First-principles data

The (10-11) surface of rhombohedral Sn4AuPd2 (R-3m, no. 166) (11.2 Å thick) was studied in optPBE-vdW (remark: doubtful: it includes the strain energy of another functional's geometry), where its γ_surf equals 0.68 J/m^2.

The (100) surface of orthorhombic AlNi3 (Pmmn, no. 59) (8.1 Å thick) was studied in EAM (force field), where its γ_surf equals 1.48 J/m^2.

The (100) surface of tetragonal InPt2Mg (I4/mmm, no. 139) (6.2 Å thick) was studied in PET-OMat-S (machine-learned potential), where its γ_surf equals 1.03 J/m^2.

The (010) surface of CaMnF6 (C2/m) (8.6 Å film) was studied in HSE06 hybrid DFT, where its γ_surf equals 0.60 J/m^2.